Simulation summary

Calculations on the reaction Ru(PhEt)(Et-chd) → Ru(PhEt)* + Et-chd (Ru(PhEt)(Et-chd) = (1-ethyl-1,4-cyclohexadiene)(ethylbenzene)ruthenium) at a full inhibitor layer of acetic acid (bound by AcOH + OH* → C2H3O2* + H2O; 3.4 per nm²), less one molecule per cell, on OH-terminated amorphous SiO2 (4.1 OH nm⁻²) (1.45 nm² supercell, gas pressure 10 Pa) with transition-state theory on optB88-vdW//r²SCAN+rVV10 (remark: not checked against measurements; crowded by its periodic images; from a constrained structure, not a true saddle; one patch of a glass that a learned potential made; the constraint may raise the top; the separated products may be too high; the slab has a lower form; the true top may be higher; with estimated vibrations) yield a log10(net TOF / s⁻¹) at 150 °C, without competing reactions of -18.5, a log10(net TOF / s⁻¹) at 250 °C, without competing reactions of -15.4 and a log10(net TOF / s⁻¹) at 350 °C, without competing reactions of -13.2.
With transition-state theory on rev-vdW-DF2//r²SCAN+rVV10, we obtain for the reaction PhPO3H2 → C6H6O3P* + H* (by C-H scission; PhPO3H2 = phenylphosphonic acid) on bare Cu(111) slab (0.88 nm² supercell, gas pressure 10 Pa) (remark: this method missed its lab check on sticking probabilities; assumes that the H is carried off; with estimated vibrations) a log10(net TOF / s⁻¹) at 150 °C, without competing reactions of -8.2, a log10(net TOF / s⁻¹) at 250 °C, without competing reactions of -6.8, a log10(net TOF / s⁻¹) at 350 °C, without competing reactions of -5.9 and a log10(net TOF / s⁻¹) at 450 °C, without competing reactions of -5.1.
With transition-state theory on HSE06-D3(BJ)//r²SCAN+rVV10, we obtain for the reaction Si-H* + TiI4 → Si-TiI3* + HI on Si(100)-(2×1), with one H on each dimer atom (1.18 nm² cell, gas at 10 Pa) (remark: r2SCAN+rVV10 missed its lab check on sticking probabilities; with estimated vibrations) a log10(net TOF / s⁻¹) at 150 °C, without competing reactions of -9.0, a log10(net TOF / s⁻¹) at 250 °C, without competing reactions of -7.6, a log10(net TOF / s⁻¹) at 350 °C, without competing reactions of -6.6 and a log10(net TOF / s⁻¹) at 450 °C, without competing reactions of -5.8.
With transition-state theory on optB88-vdW//r²SCAN+rVV10, we obtain for the reaction Hf(NMe2)4 → Hf(NMe2)3* + NMe2* (Hf(NMe2)4 = tetrakis(dimethylamido)hafnium) at a full inhibitor layer of 1,3-dimethylimidazol-2-ylidene (bound by IMe → C5H7N2* + ½ H2; 3.4 per nm²) on bare W(110) slab (1.48 nm² supercell, gas pressure 10 Pa) (remark: not checked against measurements; the product can fall back, so it assumes a further step that takes 1 s; with estimated vibrations) a log10(net TOF / s⁻¹) at 150 °C, without competing reactions of -36.9, a log10(net TOF / s⁻¹) at 250 °C, without competing reactions of -33.6 and a log10(net TOF / s⁻¹) at 350 °C, without competing reactions of -31.4.
Calculations on the reaction Hf(MeCp)2Me(OMe) → Hf(MeCp)2(OMe)* + Me* (Hf(MeCp)2Me(OMe) = methoxo(methyl)bis(methylcyclopentadienyl)hafnium) on amorphous HfO2 with 6.7 OH per nm² (1.19 nm² cell, gas at 10 Pa) with transition-state theory on ωB97M-V//r²SCAN+rVV10 (remark: r2SCAN+rVV10 missed its lab check on sticking probabilities; a lower path may exist; one patch of a glass that a learned potential made; other bonds change too; the product can fall back, so it assumes a further step that takes 1 s; with estimated vibrations) yield a log10(net TOF / s⁻¹) at 150 °C, without competing reactions of -9.3, a log10(net TOF / s⁻¹) at 250 °C, without competing reactions of -7.3, a log10(net TOF / s⁻¹) at 350 °C, without competing reactions of -8.7 and a log10(net TOF / s⁻¹) at 450 °C, without competing reactions of -9.8.
With transition-state theory on r²SCAN+rVV10, we obtain for the reaction MoO2Br2 → MoO2Br* + Br* at a full inhibitor layer of acetylacetone (enol) (bound by Hacac → C5H7O2* + ½ H2; 3.3 per nm²) on bare Mo(110) slab (1.54 nm² supercell, gas pressure 10 Pa) (remark: not checked against measurements; from a constrained structure, not a true saddle; the adsorbed precursor is ionized, so this holds only at about one per cell; the inhibitors move aside, over an unknown barrier; the top may be a constrained point on the way into the layer; with estimated vibrations) a log10(net TOF / s⁻¹) at 250 °C, without competing reactions of -12.2, a log10(net TOF / s⁻¹) at 400 °C, without competing reactions of -9.8 and a log10(net TOF / s⁻¹) at 550 °C, without competing reactions of -8.1.
With transition-state theory on optB88-vdW//r²SCAN+rVV10, we obtain for the reaction HfCp(NMe2)3 → Hf(C5H5)(NMe2)2* + NMe2* (HfCp(NMe2)3 = (cyclopentadienyl)tris(dimethylamido)hafnium) on OH-terminated amorphous TiO2 (4.1 OH nm⁻²) (1.46 nm² supercell, gas pressure 10 Pa) (remark: r2SCAN+rVV10 missed its lab check on sticking probabilities; a higher saddle may lie on the way; one patch of a glass that a learned potential made; the adsorbed molecule has a nearly broken bond; the product can fall back, so it assumes a further step that takes 1 s; with estimated vibrations) a log10(net TOF / s⁻¹) at 150 °C, without competing reactions of 3.2, a log10(net TOF / s⁻¹) at 250 °C, without competing reactions of 0.9, a log10(net TOF / s⁻¹) at 350 °C, without competing reactions of -2.1 and a log10(net TOF / s⁻¹) at 450 °C, without competing reactions of -4.3.
With transition-state theory on HSE06-D3(BJ)//r²SCAN+rVV10, we obtain for the reaction N-H* + Ru(cymene)(chd) → N-Ru(cymene)(chd·H)* (Ru(cymene)(chd) = (1,3-cyclohexadiene)(p-cymene)ruthenium) at a full inhibitor layer of acetic acid (bound by AcOH + NH2* → C2H3O2* + NH3; 4.3 per nm²), less one molecule per cell, on non-crystalline Si3N4 with 4.3 surface NH2 and 4.3 surface NH per square nanometer (1.16 nm² supercell, gas pressure 10 Pa) (remark: not checked against measurements; a spectator ligand has slipped on or left its metal; an unconfirmed saddle; its edge-sharing tetrahedra may be unusually reactive; one patch of a glass that a learned potential made; the product can fall back, so it assumes a further step that takes 1 s; the slab has a lower form; with estimated vibrations) a log10(net TOF / s⁻¹) at 150 °C, without competing reactions of -20.2, a log10(net TOF / s⁻¹) at 250 °C, without competing reactions of -19.2 and a log10(net TOF / s⁻¹) at 350 °C, without competing reactions of -18.5.